DFT results

compound	space group	method	result	lab value
lithium aluminum hydride (LiAlH4)	P21/c, no. 14	r2SCAN meta-GGA	D_calc 1.24 g/cm3; energy relative to the most stable decomposition products -8 meV per atom; crystal binding energy relative to isolated atoms 2.65 eV per atom	LiAlH4 (monoclinic, P21/c): density 0.917 g/cm³
TiTa2C2	R-3m, no. 166	r2SCAN meta-GGA	D_calc 11.65 g/cm3; energy relative to the most stable decomposition products -24 meV per atom; crystal binding energy relative to isolated atoms 8.02 eV per atom; electronic density of states at the Fermi level N(EF) 0.19 per eV per atom	-
SmRu3B2	P6/mmm, no. 191	DFT (PBE)	D_calc 9.79 g/cm3; energy relative to the most stable decomposition products 5 meV per atom; electronic density of states at the Fermi level N(EF) 0.62 per eV per atom	-
Gd2UO3N2	R-3m, no. 166	r2SCAN meta-GGA	D_calc 9.70 g/cm3; energy relative to the most stable decomposition products 66 meV per atom; crystal binding energy relative to isolated atoms 6.80 eV per atom	-
KV2O4	C2/m, no. 12	r2SCAN meta-GGA	D_calc 3.64 g/cm3; energy relative to the most stable decomposition products 44 meV per atom; crystal binding energy relative to isolated atoms 5.60 eV per atom; electronic density of states at the Fermi level N(EF) 0.22 per eV per atom	-
ScCuAuZn	P4/nmm, no. 129	r2SCAN meta-GGA	D_calc 9.52 g/cm3; crystal binding energy relative to isolated atoms 3.57 eV per atom; electronic density of states at the Fermi level N(EF) 0.427 per eV per atom	-
Ag2MgO4	I41/a, no. 88	r2SCAN meta-GGA	D_calc 6.33 g/cm3; energy relative to the most stable decomposition products 88 meV per atom; crystal binding energy relative to isolated atoms 3.54 eV per atom	-
KScSe2	R-3m, no. 166	r2SCAN+rVV10	D_calc 3.91 g/cm3; crystal binding energy relative to isolated atoms 4.53 eV per atom	-